Compound	Functional	Shortest adsorbate-to-substrate C–Cu bond distance [Å]	Shortest adsorbate-to-substrate O–Cu bond distance [Å]	Largest C-C bond length inside the adsorbate [Å]	Intra-adsorbate C–O bond length [Å]
adsorbed CH$_{3}$CH(CH$_{2}$)OH on Cu(111)	rev-vdW-DF2	2.02	2.13	1.52	1.47